Simulation summary

MgMnIn4Se7S (space group Cm, monoclinic)
functional: r2SCAN
remark: doubtful: it includes the strain energy of another functional's geometry
ΔE_mix vs. R3m MgMnIn4S8 and R3m MgMnIn4Se8: 8.995 meV per atom